First-principles data

| Formula | Symmetry | System | Method | Remark | Net spin moment of the cell [μB] | Largest spin moment on one atom [μB] |
|---|---|---|---|---|---|---|
| SrSbO2Cl | Cmcm | neutral Sb vacancy, 30-atom cell | LAK | - | 1 | 0.138 |
| ilmenite-type NiTiO₃ | - | point defect Zr_Ni, substitution level 1/8 | r²SCAN | not the ground state | 12 | 1.607 |
| Ba₂Sc₂O₅ | Ima2 | neutral point defect Cuᵢ, 36 atoms per supercell | r²SCAN+D3(BJ) | - | 1 | 0.082 |
| In₃N₂P | P1 | point defect Ge_N (site 3 of 4), substitution level 1/8 | MS0 | doubtful | 0.220 | 0.063 |